AgF4OV in P21/c, monoclinic, (001) facet, terminated by F over F, from the bulk band edges; HSE06; electron affinity: 5.97 eV
CdMgTe2 in R3m, rhombohedral, (01-18) facet, terminated by CdMgTe2 over CdMgTe2, from the bulk band edges; HSE06; electron affinity: 3.77 eV
CaO12Pt2Sr7 in R32, rhombohedral, (02-21) facet, terminated by O over Sr2O (out of Sr2O2) and O, from the bulk band edges; r2SCAN; electron affinity: 1.15 eV
Ca3MgTe4 in P4/mmm, tetragonal, (111) facet, terminated by a half-occupied layer of MgTe over CaTe, from the bulk band edges; r²SCAN+rVV10; electron affinity: 2.97 eV
CdPSbSn in Cc, monoclinic, (110) facet, terminated by a half-occupied layer of Sb over Cd, Sb and Sn, from the bulk band edges; HSE06; electron affinity: 3.83 eV
1T-tin diselenide, (10-13) facet, terminated by Se over Se, Sn and Se, from the bulk band edges; HSE06; electron affinity: 5.49 eV; vs expt.: SnSe2 (P-3m1): electron affinity = 5.18 eV (n-type)
Ba3CaSb2O9 in C2/c, (010) surface, ending in Ba2O2 (out of Ba2Sb2O2) over 2 O, 2 Sb (out of Ba2Sb2O2) and 4 O, from the bulk band edges; r2SCAN; electron affinity: 0.64 eV
Bi2S6SnSr in R3, rhombohedral, (10-11) facet, terminated by a half-occupied layer of S over Bi, S and S, from the bulk band edges; HSE06; electron affinity: 4.26 eV
CuLa5O7S5Ti2 in Pnma, orthorhombic, (101) facet, terminated by Cu over O, from the bulk band edges; HSE06; electron affinity: 2.62 eV
AgGaSSe in Cc, monoclinic, (010) facet, terminated by AgSe over Ga, from the bulk band edges; r2SCAN; electron affinity: 4.61 eV
zinc sulfide in P3m1, trigonal, (10-10) facet, terminated by ZnS (out of Zn3S3) over Zn2S2, from the bulk band edges; HSE06; electron affinity: 3.40 eV; vs expt.: ZnS (phase not stated): electron affinity = 3.9 eV (300 K)
La5Li5N12Si4 in P-4b2, tetragonal, (101) facet, terminated by Li over La, N, LiSi (out of LiLaSiN2) and N, from the bulk band edges; r2SCAN; electron affinity: 0.85 eV
NiGaCr4Se8 in F-43m, (111) surface, ending in Cr over Ni, from the bulk band edges; HSE06; electron affinity: 3.53 eV
C26H36Cd2N2S6 in P-1, (001) surface, ending in H over CH4 (out of CdCH6), C (out of CS) and CNH2, from the bulk band edges; r²SCAN+rVV10; electron affinity: 1.05 eV
O8SnSr6 in Fm-3m, cubic, (100) facet, terminated by O over Sr4O2, from the bulk band edges; HSE06; electron affinity: 0.85 eV
hafnium disulfide in P21/m, monoclinic, (101) facet, terminated by S over S and Hf, from the bulk band edges; r2SCAN; electron affinity: 5.20 eV